wurtzite AlN alloyed with La at 33.3% of the cation sites, (0001) film at -1% biaxial strain, one quasi-random Al32La16N48 cell, single domain / r2SCAN+rVV10 (remark: not checked against measurements) / elastic stiffness coefficient c11 (Voigt notation): 210 GPa / elastic stiffness coefficient c12 (Voigt notation): 122 GPa / elastic stiffness coefficient c13 (Voigt notation): 103 GPa / elastic stiffness coefficient c33 (Voigt notation): 244 GPa / elastic stiffness coefficient c44 (Voigt notation): 42 GPa
reaction 12 Al(CH3)2Cl(g) + ScI3(g) → Al3Sc(s) + 6 Al(CH3)Cl2(g) + 3 AlI(g) + 18 CH3(g) / optB88-vdW//rev-vdW-DF2 (remark: this method missed its lab check, putting depositions too far uphill) / ΔE_rxn (electronic): 36.81 eV / reaction Gibbs energy at 200 °C with all gaseous species at partial pressures of 1 bar: 26.62 eV / reaction Gibbs energy at 300 °C with all gaseous species at partial pressures of 1 bar: 24.85 eV / reaction Gibbs energy at 400 °C with all gaseous species at partial pressures of 1 bar: 23.08 eV
porous carbon-doped oxide (SiCOH) with a methyl-to-silicon ratio of 2:3 (Si₂₇C₁₈O₄₅H₅₄ supercell), one triplet O2 molecule, at one cell's bottleneck, centred 2.62 Å from the nearest atom of the undisturbed glass, closest contact O to H 2.75 Å / rev-vdW-DF2 on r2SCAN+rVV10 geometries (remark: not checked against measurements; the glass is a bond-switching model; the search can miss sites where the gas takes an electron or reacts; a lower path may be missing; the top is approximate, as no saddle converged) / permeation activation energy E_P (maximum along the most favorable pathway through the glass, measured from the free gas): -0.17 eV / E_a for diffusion (highest transition state on the easiest route through the glass vs. the most stable site): 0.04 eV
Ge_2O≡Ge dangling bond near the Ge(001)/HfO₂ interface, 0.4 Å into the Ge from interface 2, the lower (001) face of Ge against HfO2, total charge 0, reaction: Ge• + H2 → Ge-H + H / RPBE (remark: one path at one site in one model; the released atom ends up bonded, not free; the start is hardly a minimum; more than one step, with one saddle converged; not checked against measurements) / forward activation energy: 0.02 eV
a single Rh adatom on bare InAs(110) / transition-state theory on HSE06//r2SCAN+rVV10 with r2SCAN+rVV10's prefactor (remark: the same calculation in r2SCAN+rVV10 missed its lab check on barriers; the adatom is metastable, as it's lower once it enters or rearranges the surface; it lies within the top layers, so is no ordinary adatom) / rate constant k_hop(25 °C) per path, second easiest direction: 7e-09 s⁻¹ / rate constant k_hop(100 °C) per path, second easiest direction: 8.7e-05 s⁻¹ / rate constant k_hop(250 °C) per path, second easiest direction: 4.0 s⁻¹ / rate constant k_hop(400 °C) per path, second easiest direction: 1500 s⁻¹
amorphous Al2O3 with 7.2 OH per nm², Sn atom (bonded to 4 Cl, and to O of the surface) of intact adsorbed SnCl4, coverage 0.90 per nm² / r2SCAN ΔSCF on r2SCAN+rVV10 geometries (remark: not checked against measurements; one small patch, and a learned potential made the glass; the surface is metastable, as it has a lower form) / Sn 3d5/2 binding energy shift relative to Sn bonded to 4 Cl in gas-phase SnCl₄: -2.37 eV / Sn 3d5/2 BE shift, initial-state part (reference: Sn bonded to 4 Cl in gas-phase SnCl₄): -1.37 eV / Sn 3d5/2 BE shift due to final-state effects, referenced to Sn with 4 bonded Cl neighbors in SnCl₄ vapor: -1.00 eV
gaseous ZnMe(OSiMe3), name: methyl(trimethylsiloxo)zinc / binary-encounter-Bethe (BEB) theory on Hartree-Fock orbitals with an ωB97M-V threshold (remark: not checked against measurements) / electron-impact total ionization cross section (TICS) at 70 eV: 19.0 Å² / electron-impact total ionization cross section (TICS) at 100 eV: 18.7 Å² / electron-impact total ionization cross section (TICS) at 200 eV: 15.1 Å² / electron-impact total ionization cross section (TICS) at 500 eV: 9.17 Å² / electron-impact total ionization cross section (TICS) at 1000 eV: 5.67 Å²
theta-CuGa2 in P4/mmm, averaged over orientations, single crystal with fully diffuse surfaces / PBEsol + a Boltzmann size-effect model (remark: not checked against measurements; its bulk resistivity comes from a calculation that missed its lab check) / film resistivity ρ at t = 5 nm, T = 295 K: 16.4 μΩ-cm / film resistivity ρ at t = 10 nm, T = 295 K: 11.9 μΩ-cm / film resistivity ρ at t = 20 nm, T = 295 K: 9.44 μΩ-cm / film resistivity ρ at t = 50 nm, T = 295 K: 7.93 μΩ-cm
the aqueous cleavage of the In-P bond of In(OH)2(H2O)-PH2 (a cluster model of InP) by water, 4 further explicit waters, in pure water, hydrolysis / ωB97M-V/SMD//B3LYP-D4 (remark: this method missed its lab check; includes the metal's uptake of water; the metal may hold too few waters) / Gibbs free energy of the reactant complex relative to the separated reactants at 25 °C: -1.1 kJ mol⁻¹ / Gibbs energy of the first transition state relative to the separated reactants (3 H transfers, 25 °C): 90.0 kJ/mol / free energy of the intermediate with respect to the isolated reactants at 25 °C (bond unbroken, no new group on the metal center except water): 33.5 kJ mol⁻¹ / Gibbs free energy change from the separated reactants to the product complex at 25 °C: 21.8 kJ mol⁻¹
bare anatase TiO2(101), ordered monolayer of the thiol C6H6S (R-SH → RS* + H*, R = phenyl, H* on a surface anion), 2.58 molecules per nm², 1 per cell / r2SCAN+rVV10 on rev-vdW-DF2 geometries (remark: this kind of calculation missed its lab check; such changes were mostly too negative; protons moved, so the layer isn't quite the equation's product) / vacuum level shift ΔE_vac on coating, excluding band bending: -1.10 eV
a-SiO₂ surface at a coverage of 4.1 Si-CH₃ nm⁻², etch step (*O)3Si(CH3) + HF(g) → (*O)2SiF(CH3) + *OH (HF breaking the Si-O back bond), at the Si that starts bonded to O at 1.61, O at 1.64, O at 1.66 and C at 1.84 Å, whose 1.66 Å bond breaks, 1.45 nm² cell / HSE06-D3(BJ)//r2SCAN+rVV10 with a CCSD(T) cluster correction (remark: r2SCAN+rVV10 missed its lab check on barriers; may include the release of crowding strain; one patch of a glass that a learned potential made; one site of one small amorphous model) / activation energy from the adsorbed state: 1.41 eV / transition-state energy relative to the separated reactants: 1.04 eV / ΔE‡_rev: 2.60 eV
isolated slab with 8 metal-atom layers built from bulk ferroelectric Pca21 Hf₀.₅Zr₀.₅O₂ in the (101) orientation, polar axis c, Hf and Zr in alternate planes, with 2 × (F⁻ added on the positive face and O replaced by F on the negative face) per 37 Å² cell / HSE06 on r2SCAN+rVV10 geometries (remark: not checked against measurements; includes the effect of the field from its faces' net charge; it may have no barrier to the lower form; only metastable) / surface excess energy per unit area, averaged over the top and bottom surfaces and referenced to the crystal and free HF and H₂O at 0 K: 0.725 J/m2 / excess energy over the bulk monoclinic (P21/c) polymorph and free HF and H₂O molecules at 0 K: 274.7 meV per cation / ΔE_rxn per surface charge pair for bare slab + HF → modified slab + H₂O: -2.459 eV
Al(acac) adsorbed on Cu(111), acac: acetylacetonate / RPBE//rev-vdW-DF2 (remark: the same calculation in rev-vdW-DF2 missed its lab check) / formation energy (reference phases: Al(s), CH₄(g), H₂O(g), H₂(g)): 4.71 eV
Si(100)-(2×1), with one H on each dimer atom, band of the antisymmetric C-H stretch of CH2 bonded to C and Si (mixed with the antisymmetric C-H stretch of CH2 bonded to two C; one mode per cell) at the reacting site after the step Si-H* + Si(nPr)Cl3 → Si-Si(nPr)Cl2* + HCl, 1.2 nm² cell / DFT (PBEsol) (remark: the product may have lower forms) / average bond length for the stretching mode: 1.108 angstrom
wurtzite AlN, iron interstitial, charge +2, no free-carrier scattering, averaged over directions / r2SCAN + T-matrix and Boltzmann transport (remark: this method missed its lab check on dopants that give free carriers; the defect's scattering is probably a little low) / 300 K lattice thermal conductivity at a defect density of 1E17 cm-3: 344 W/(m K) / κ_ph (T = 300 K, n_def = 1 × 10¹⁸ cm⁻³): 340 W/(m K) / κ_ph (T = 300 K, n_def = 1 × 10¹⁹ cm⁻³): 303 W/(m K) / κ_L at 300 K with 1 × 10²⁰ defects/cm³: 171 W/(m K) / k_L (300 K, defect conc. 1e21 cm⁻³): 56.4 W/(m K)
reaction TaH3(Cp)* → TaH2(Cp)* + H* on N-terminated ε-TaN(10-11) / r2SCAN+rVV10//rev-vdW-DF2 (remark: the same calculation in rev-vdW-DF2 missed its lab check) / reaction barrier measured from the adsorbed reactant: 0.66 eV